Simulation summary

silicon-rich hydrogenated amorphous silicon nitride (SiN:H) with 13% H (modelled as Si52N56H16), one NH3 molecule, at one cell's bottleneck, centred 1.72 Å from the nearest atom of the undisturbed glass, closest contact N to Si 1.77 Å
functional: transition-state theory on r2SCAN+rVV10
remark: not checked against measurements; the glass is a bond-switching model; bonds of the glass change; for the intact gas, which may also react with the glass; the gas reacts beyond the saddle; a lower path may be missing; uncertain by an order of magnitude or more; a real film may be far more permeable
log10 of the permeability in mol/(m s Pa) (that cell's, dilute gas, 200 °C): -53.4
log10 of the permeability in mol/(m s Pa) (that cell's, dilute gas, 400 °C): -42.5

cubic yttria [No. 206], substitutional bismuth on the yttrium site, Y site in a shell of 6 O, mean radius 2.28 Å, charge states +2 and +1 with net moments of 0 μB and 1 μB respectively
functional: DD-r2SCAN
remark: one charge is never the lowest (negative U); the host also self-traps holes; such values missed their lab check
emission width at 0 K (hole capture at charge +1): 0.64 eV